Computed values

Q: What does HSE06 hybrid DFT give for MoTaNaO₆ (Cc)?
A: The heat of formation is -2.38 eV/atom.

Task: estimate the the study of adsorption in HSE06+D4 (starting from r2SCAN+rVV10's structures) result for the (100) surface of RhSbS (P2₁3) (slab: large).
Answer: ΔE_ads(CO) at the HSE06-D4 level -1.88 eV

Q: What does RPBE give for Sc2Co3Ga (P63/mmc) (remark: −1.66 eV on another face)?
A: The ΔE_N (RPBE) is -1.36 eV.

Q: What does r2SCAN meta-GGA give for TaHfLaSrO₇ (Imma)?
A: The net magnetization is 0.00 μB per atom.

Q: What does HSE06 hybrid DFT give for MgCrN2 (P63/mmc)?
A: The calculated minimum direct energy gap is 1.49 eV.

Q: What does r2SCAN+rVV10 give for W₆VMnSe₁₆ (Amm2)?
A: The average volume per atom is 20.6 Å^3/atom.

Q: What does r2SCAN meta-GGA give for As₂O₅Te (C2/c)?
A: The net magnetization is 0.00 μB per atom.

Q: What does r2SCAN meta-GGA give for Zr₃Si₂₁N₃₂ (P6̄)?
A: The heat of formation is -1.28 eV/atom.

Task: estimate the r2SCAN meta-GGA result for the (100) surface of NaCu2Si2 (I4/mmm).
Answer: workfunction 4.15 eV

Q: What does r2SCAN meta-GGA give for AlLaN₂ (P2₁/c)?
A: The calculated density is 5.46 g/cm³ and the crystal binding energy relative to isolated atoms is 5.81 eV/atom.

Task: estimate the DD-r2SCANH with spin-orbit coupling result for ZrBaGe₃O₉ (P6̄c2).
Answer: calculated band gap E_g 7.37 eV

Task: estimate the derived from a search for surface states (r2SCAN) result for Mg₂SrAs₂ (Pnma) (remark: may differ on a face or cut of like energy).
Answer: fraction of the bulk semilocal band gap retained at the surface 90 %